First-principles data

1. yttrium silver silicide (Y₂AgSi₂) (P4/mbm, #127): r2SCAN L* value 71, color coordinate a* 2, b* value -4, C* 4